Simulation summary

PBE0-D3(BJ) run on gaseous ZrF4(PH3) finished: magnitude of the dipole moment = 4.13 D, orbital energy of the HOMO = -9.17 eV, calculated HOMO-LUMO energy gap = 8.18 eV, ZPE = 90.3 kJ/mol, absolute entropy at 298 K (standard state) = 410 J/(mol K), harmonic wavenumber of the most intense infrared absorption = 657 1/cm
scalar-relativistic r²SCAN run on an isolated pair of neutral Os and Pt atoms, lowest electronic state found, positive if the Pt end is positive finished: dipole moment function μ(R) at R = 0.45 Å = -0.72 D, dipole moment function μ(R) at R = 0.5 Å = -0.97 D, dipole moment function μ(R) at R = 0.6 Å = -2.17 D, dipole moment function μ(R) at R = 0.7 Å = 0.38 D, dipole moment function μ(R) at R = 0.8 Å = -1.70 D, dipole moment function μ(R) at R = 0.9 Å = -1.24 D
PBE0-D3(BJ) run on gaseous SnH2Br2 finished: magnitude of the dipole moment = 2.19 D, orbital energy of the HOMO = -8.44 eV, calculated HOMO-LUMO energy gap = 6.66 eV, ZPE = 40.3 kJ/mol, absolute entropy at 298 K (standard state) = 335 J/(mol K), harmonic wavenumber of the most intense infrared absorption = 620 1/cm
PBE0-D3(BJ) run on gaseous Ni(PF3)2 finished: magnitude of the dipole moment = 1.82 D, orbital energy of the HOMO = -6.92 eV, calculated HOMO-LUMO energy gap = 4.81 eV, ZPE = 54.5 kJ/mol, absolute entropy at 298 K (standard state) = 440 J/(mol K), harmonic wavenumber of the most intense infrared absorption = 850 1/cm
PBE0-D3(BJ) run on gaseous WF5Cl finished: magnitude of the dipole moment = 0.91 D, orbital energy of the HOMO = -10.59 eV, calculated HOMO-LUMO energy gap = 5.86 eV, ZPE = 35.2 kJ/mol, absolute entropy at 298 K (standard state) = 378 J/(mol K), harmonic wavenumber of the most intense infrared absorption = 708 1/cm
ωB97X-D3(BJ) run on gaseous Sc(CH3CH(CH3)O)Cl2 finished: net dipole moment = 3.90 D
PBE0-D3(BJ) run on gaseous Ru(vtms)(CO)4, vtms: vinyltrimethylsilane finished: magnitude of the dipole moment = 1.44 D, orbital energy of the HOMO = -6.61 eV, calculated HOMO-LUMO energy gap = 5.15 eV, ZPE = 496.6 kJ/mol, absolute entropy at 298 K (standard state) = 605 J/(mol K), harmonic wavenumber of the most intense infrared absorption = 2117 1/cm
scalar-relativistic r²SCAN run on single gas-phase pair of neutral Cl and Lu atoms, lowest-energy state found, μ > 0 for Lu(δ+) polarity finished: dipole moment function μ(R) at R = 0.3 Å = 3.79 D, dipole moment function μ(R) at R = 0.35 Å = 0.40 D, dipole moment function μ(R) at R = 0.4 Å = -1.39 D, dipole moment function μ(R) at R = 0.45 Å = -2.37 D, dipole moment function μ(R) at R = 0.5 Å = 1.26 D, dipole moment function μ(R) at R = 0.6 Å = 1.74 D